Calculated properties

clean (0001) surface of ruthenium, reaction SiMe2(NMe2)2 → SiMe2(NMe2)* + NMe2* (SiMe2(NMe2)2 = bis(dimethylamino)dimethylsilane), surface cell area 1.01 nm², p = 10 Pa; transition-state theory on r2SCAN+rVV10 (remark: this method missed its lab check on sticking probabilities; with estimated vibrations); log10 of the prefactor of the reaction from the adsorbed state in s⁻¹ (250 °C) 12.3; log10 of the rate constant of the reaction from the adsorbed state in s⁻¹ (250 °C) 6.9
OH-terminated amorphous SiO2 (4.1 OH nm⁻²), reaction [C2H3O2]* + HfCpCl3 → Cl* + [C2H3O2]Hf(C5H5)Cl2 (HfCpCl3 = trichloro(cyclopentadienyl)hafnium) at a full inhibitor layer of acetic acid (bound by AcOH + OH* → C2H3O2* + H2O; 3.4 per nm²), less one molecule per cell,, surface cell area 1.45 nm², p = 10 Pa; transition-state theory on r2SCAN+rVV10 (remark: not checked against measurements; an unconfirmed saddle; one patch of a glass that a learned potential made; the slab has a lower form; with estimated vibrations); log10 of the prefactor of the reaction from the adsorbed state in s⁻¹ (250 °C) 13.1; log10 of the rate constant of the reaction from the adsorbed state in s⁻¹ (250 °C) 2.5
bare W(110), reaction Hf(NMe2)4 → Hf(NMe2)3* + NMe2* (Hf(NMe2)4 = tetrakis(dimethylamido)hafnium) at a full inhibitor layer of ethanethiol (bound by EtSH → C2H5S* + ½ H2; 6.1 per nm²), 1.48 nm² cell, gas at 10 Pa; transition-state theory on r2SCAN+rVV10 (remark: not checked against measurements; from a constrained structure, not a true saddle; the inhibitors move aside, over an unknown barrier; with estimated vibrations); log10 of the prefactor of the reaction from the adsorbed state in s⁻¹ (250 °C) 8.2; log10 of the rate constant of the reaction from the adsorbed state in s⁻¹ (250 °C) -26.7